DFT results

Calculations on Mn2Fe4Ni (R-3m) with PET-OMat-S (machine-learned potential) yield a volume of 10.6 Å³ per atom.

With r2SCAN, we obtain for Au2SnTiTe4 (Fmm2) a volume of 32.8 Å³ per atom.

With PBEsol, we obtain for CsKNaI3 (C2/m) a volume of 43.2 Å³ per atom.

Calculations on MgCeCu2 (P63/mmc) with MACE-MPA-0 (machine-learned potential) yield a volume of 19.9 Å³ per atom.

Calculations on W4Se7S (Cm) with rev-vdW-DF2 yield a volume of 20.3 Å³ per atom.

Calculations on Mg3Y2LuIr2Au (Amm2) with PET-MAD-S 1.6 (machine-learned potential) yield a volume of 20.6 Å³ per atom.

Calculations on Hf4Rh3Zn (I4/mmm) with SevenNet-l3i5 (machine-learned potential) yield a volume of 17.8 Å³ per atom.

With r2SCAN, we obtain for In2GaTe2Se (Imm2) a volume of 27.1 Å³ per atom.

With r2SCAN, we obtain for TaW2Mo (Immm) a volume of 16.3 Å³ per atom.

With PET-OMat-S (machine-learned potential), we obtain for CoPt3Al4 (R3) a volume of 14.2 Å³ per atom.

With r2SCAN, we obtain for Ba2SrLu4O9 (R32) a volume of 16.0 Å³ per atom.

Calculations on radium telluride (Fm-3m) with HSE06 yield a volume of 47.4 Å³ per atom.